Calculated properties

initially bare amorphous InGaZnO4, after replacing 7.7 O per nm² by 2 Cl each, removal of one surface atom as GaCl3(g), 1.16 nm² cell | RPBE//r²SCAN+rVV10 (remark: not checked against measurements; a rebuilt layer, which a real surface needn't reach; an upper bound; one patch of a glass that a learned potential made) | energy cost of removal at the easiest site found, with any ligands abstracted from the surface 0.57 eV